Calculated properties

* Zr3Ge3Ta2C2 (space group No. 69): OFR2 (remark: doubtful: the cell and its end members may not have kept one structure) energy of mixing from Zr3TaC and Ge3TaC in the Pm-3m structure -111.1 meV/atom
* ZrGe5Ta2C2 (space group No. 139): r²SCAN (remark: doubtful: the cell and its end members may not have kept one structure) energy of mixing from Zr3TaC and Ge3TaC in the Pm-3m structure -149.1 meV/atom